Calculated properties

Compound  Space group  System  Method  Calculated VBM–CBM gap [eV]  experiment
orthorhombic SnHfO4  Cmmm  +2.4% uniaxial deformation along [100]  HSE06@PBE  4.0  -
CuAu-type GaInAs2  -  +1.5% uniaxial deformation along [110]  GGA-PBEsol  0.0  Ga0.5In0.5As (alloy): band gap 0.8 eV (polycrystal, 100 K, direct, n = 5e16 to 2.5e18 cm-3, photoconductivity)